Simulation summary

1. Na2PtSe2 (Cmc21): r²SCAN gap slope with pressure 10.4 meV/GPa, calculated gap slope with log volume -0.36 eV, calculated least direct gap slope with log volume -0.52 eV, hydrostatic bulk modulus 34.6 GPa
2. FeSn₃P₆O₂₄ (R3): r2SCAN+U gap slope with pressure -12.5 meV/GPa, calculated gap slope with log volume 0.64 eV, calculated least direct gap slope with log volume 1.02 eV, log moment slope with log volume 0.02, hydrostatic bulk modulus 51.2 GPa
3. Ni₄CaO₈ (R3̄m): r2SCAN+U gap slope with pressure -14.0 meV/GPa, calculated gap slope with log volume 1.39 eV, calculated least direct gap slope with log volume 1.39 eV, log moment slope with log volume -0.13, hydrostatic bulk modulus 99.0 GPa
4. Al₂YN₃ (Cmc2₁): r²SCAN gap slope with pressure -2.3 meV/GPa, calculated gap slope with log volume 0.41 eV, calculated least direct gap slope with log volume -0.44 eV, hydrostatic bulk modulus 176 GPa